Q: What does PET-OMat-S (machine-learned potential) give for orthorhombic BaZnO<sub>2</sub> (barium zinc oxide) (#63) (pressurized to 10 GPa)?
A: The κ<sub>l</sub>,avg (300 K) is 6.512 W/(m·K) and the directionally averaged lattice thermal conductivity at room temperature without isotope scattering is 6.578 W/(m·K).

Task: estimate the PET-MAD-S 1.6+D3(BJ) (machine-learned potential) result for orthorhombic ordered In<sub>0.25</sub>Al<sub>0.75</sub>P (#38) (pressurized to 1.5 GPa).
Answer: κ<sub>l</sub>,avg (300 K) 36.23 W/(m·K) and directionally averaged lattice thermal conductivity at room temperature without isotope scattering 36.31 W/(m·K)

Task: estimate the PET-OMAD-S (machine-learned potential) result for GaAlP2 (P-4m2).
Answer: κ<sub>l</sub>,avg (300 K) 43.01 W/(m·K), κ<sub>ph</sub>(300 K) perpendicular to the c axis 45.44 W/(m·K), c-axis phonon thermal conductivity κ<sub>ph</sub> at room temperature 38.14 W/(m·K) and directionally averaged lattice thermal conductivity at room temperature without isotope scattering 43.93 W/(m·K)

Q: What does PET-OMAD-S+D3(BJ) (machine-learned potential) give for rhombohedral Bi2Te3 (R-3m) (at 4.5 GPa)?
A: The κ<sub>l</sub>,avg (300 K) is 5.351 W/(m·K), the κ<sub>ph</sub>(300 K) perpendicular to the c axis is 4.679 W/(m·K), the c-axis phonon thermal conductivity κ<sub>ph</sub> at room temperature is 6.696 W/(m·K) and the directionally averaged lattice thermal conductivity at room temperature without isotope scattering is 5.408 W/(m·K).
Measurements on Bi2Te3 (R-3m) at ambient pressure find a thermal conductivity of 1.6 W/(m K) (298 K, lattice part), a thermal conductivity of 0.015 W/(cm K) (in the basal plane, 298 K) and a thermal conductivity of 0.007 W/(cm K) (along c, 298 K).